{"formula": "unsupported monoclinic θ-Al₂O₃(010) film (C2/m, 10 cation layers)", "case": "indexed on a 11.8 × 2.9 × 5.6 Å cell, with 6 H2O taken up on each face per 64 Å² cell", "xc": "one-shot HSE06 on r2SCAN+rVV10 orbitals and geometries", "remark": "the same calculation in r2SCAN+rVV10 missed its lab check", "surface energy (mean of both faces, relative to the crystal and free H2O at 0 K) [J/m²]": -0.2, "adsorption energy per H₂O relative to the bare film (negative if favorable) [eV]": -1.284}
{"formula": "an O vacancy holding one H in amorphous Sn-Zn oxide (Sn:Zn = 2:1)", "case": "mean over sites, Fermi level at the conduction band minimum, against ½O2 and ½H2", "xc": "HSE06 (relaxed in HSE06)", "remark": "a learned potential made the glass; not checked against measurements; some of its traps are shallow in r2SCAN, and may ionise in a larger cell; at some sites another trap is over 1 eV lower", "defect formation energy, q = -1 [eV]": 4.20}